Simulation summary

At the LDA level, the (001) BiInO₃ surface [Pnma, no. 62] (5.6 Å thick film) shows a theoretical smallest valence-to-conduction band gap at the same k-point of 2.401 eV.